compound, symmetry, case, functional, remark, result
beta-Ga2O3, "C2/m, monoclinic", "S(O) center, O site type: 3 × Ga at mean 1.91 Å, spin polarization 0 μB at q = +4 and 1 μB at q = +3, metastable minimum used for q = +4", DD-r²SCAN, "it has rearranged away from the named sites; the same atoms are lower as another defect; a lower electronic state was found; one charge is never the lowest (negative U); one vibration describes it poorly; the host also self-traps holes; from an extrapolated curve; such barriers missed their lab check, and real ones can be far lower", "Marcus hole-capture barrier, q = +3 0.04 eV"
4H-SiC, -, "Cl(C)-F(i) pair, at a cubic (k) C lattice site, total spin moment 0 μB in the +2 charge state and 1 μB in the +1 charge state", HISS, "other motions may carry the capture; the carrier moves to other atoms on the way, and a lower barrier may exist; such barriers missed their lab check, and real ones can be far lower", "activation barrier for capture of an electron at charge +2, Marcus model 0.07 eV"
Si, -, "C(Si)-Te(Si) pair, net magnetization 1 μB (q = +1), 0 μB (q = 0)", r2SCAN, "such barriers missed their lab check, and real ones can be far lower", "activation barrier for capture of an electron at charge +1, Marcus model 0.42 eV; classical activation energy for hole capture at charge 0, from the CC diagram 0.12 eV; Marcus hole-capture barrier, q = 0 0.10 eV"
rutile TiO2, -, "Os(Ti) center, net magnetization 2 μB (q = +2), 3 μB (q = +1)", HSE06, "depends on the cell's size; the host also self-traps holes; such barriers missed their lab check, and real ones can be far lower", "Marcus hole-capture barrier, q = +1 0.06 eV"
monoclinic ZrO2, P21/c, "La on Zr's site, net spin 1 μB at charge 0 and 0 μB at charge -1", r2SCAN, "the same atoms are lower as another defect; from an extrapolated curve; such barriers missed their lab check, and real ones can be far lower", "activation barrier for capture of an electron at charge 0, Marcus model 2.36 eV"
beta-Si3N4, -, "B(Si)-C(Si) pair, total magnetic moment 2 μB for q = +1 and 1 μB for q = 0, metastable configuration at q = 0", DD-r²SCAN, "such barriers missed their lab check, and real ones can be far lower", "Marcus hole-capture barrier, q = 0 0.02 eV"
alpha-quartz SiO2, -, "Ga(Si)-Zr(Si) pair, total magnetic moment 2 μB for q = +1 and 1 μB for q = 0, metastable configuration at q = +1", DD-r²SCAN, "the same atoms are lower as another defect; such barriers missed their lab check, and real ones can be far lower", "Marcus hole-capture barrier, q = 0 0.01 eV"
wurtzite GaN, P63mc, "Ge on Ga's site next to Li on Ga's site, net spin 1 μB at charge 0 and 0 μB at charge -1", r2SCAN, "from an extrapolated curve; such barriers missed their lab check, and real ones can be far lower", "activation barrier for capture of an electron at charge 0, Marcus model 1.25 eV; classical activation energy for hole capture at charge -1, from the CC diagram 0.00 eV; Marcus hole-capture barrier, q = -1 0.01 eV"
cuprite (Cu2O), -, "H(i) center, total magnetic moment 0 μB for q = +1 and 1 μB for q = 0, metastable configuration at q = 0", HISS, "one vibration describes it poorly; from an extrapolated curve; such barriers missed their lab check, and real ones can be far lower", "activation barrier for capture of an electron at charge +1, Marcus model 0.03 eV; Marcus hole-capture barrier, q = 0 0.32 eV"
h-BN, P63/mmc, "N on B's site, net spin 1 μB at charge +1 and 0 μB at charge 0", DD-r²SCAN, "other motions may carry the capture; such barriers missed their lab check, and real ones can be far lower", "activation barrier for capture of an electron at charge +1, Marcus model 2.34 eV"
GaAs, -, "Fe(i) center, total magnetic moment 4 μB for q = +2 and 3 μB for q = +1, metastable configuration at q = +1", DD-r²SCAN, "such barriers missed their lab check, and real ones can be far lower", "activation barrier for capture of an electron at charge +2, Marcus model 1.23 eV; Marcus hole-capture barrier, q = +1 0.05 eV"
MgO, -, "Ge(Mg) center, net magnetization 1 μB (q = +1), 0 μB (q = 0)", HSE06, "one charge is never the lowest (negative U); such barriers missed their lab check, and real ones can be far lower", "activation barrier for capture of an electron at charge +1, Marcus model 0.27 eV; classical activation energy for hole capture at charge 0, from the CC diagram 1.01 eV; Marcus hole-capture barrier, q = 0 0.70 eV"